Computed values

Calculations on a H interstitial defect in magnesium telluromolybdate (P21212) with r²SCAN+rVV10 with HSE06 band edges yield a (1+/0) charge transition level above the VBM of 2.78 eV and a (1+/0) charge transition level below the CBM of 1.41 eV.